Computed values

Q: What does r2SCAN on rescaled RPBE geometries give for F trapped at a vacancy in Co [P63/mmc] (ferromagnetic, vacancies in equilibrium, under 1 bar each of HF and H2, if no compound forms) (remark: not checked against measurements; this functional tends to overestimate metals' moments)?
A: The log10 of the fluorine solubility (atoms per host atom) at 100 °C is -41.3, the log10 of the fluorine solubility (atoms per host atom) at 400 °C is -24.4 and the log10 of the fluorine solubility (atoms per host atom) at 800 °C is -16.5.

Q: What does r²SCAN give for interstitial F in VN [P-6m2] (under 1 bar each of HF and H2, if no compound forms) (remark: not checked against measurements)?
A: The log10 of the fluorine solubility (atoms per host atom) at 100 °C is -69.5, the log10 of the fluorine solubility (atoms per host atom) at 400 °C is -41.0 and the log10 of the fluorine solubility (atoms per host atom) at 800 °C is -27.8.

Q: What does PBEsol on rescaled r2SCAN geometries give for interstitial F in NbN [P-6m2] (under 1 bar each of HF and H2, if no compound forms) (remark: not checked against measurements)?
A: The log10 of the fluorine solubility (atoms per host atom) at 100 °C is -55.6, the log10 of the fluorine solubility (atoms per host atom) at 400 °C is -33.3 and the log10 of the fluorine solubility (atoms per host atom) at 800 °C is -22.9.

Q: What does r²SCAN give for F trapped at a vacancy in Pd [Fm-3m] (vacancies in equilibrium, under 1 bar of F2, if no compound forms) (remark: not checked against measurements; run without spin, though r2SCAN would give the crystal moments; beyond the dilute limit, so only a formal value)?
A: The log10 of the fluorine solubility (atoms per host atom) at 100 °C is -0.2, the log10 of the fluorine solubility (atoms per host atom) at 400 °C is -0.9 and the log10 of the fluorine solubility (atoms per host atom) at 800 °C is -1.2.

Task: estimate the r²SCAN result for a F_i center in Ti2CN [I41/amd] (F_N plus the kicked-out N atom, p_F2 = 1 bar, competing compounds not considered) (remark: not checked against measurements; the lowest interstitial has a host atom off its site, which may take a high barrier to reach; in the undisturbed crystal it would dissolve less, bind to vacancies much more strongly and perhaps move faster).
Answer: log10 of the fluorine solubility (atoms per host atom) at 100 °C -18.8, log10 of the fluorine solubility (atoms per host atom) at 400 °C -12.2 and log10 of the fluorine solubility (atoms per host atom) at 800 °C -9.0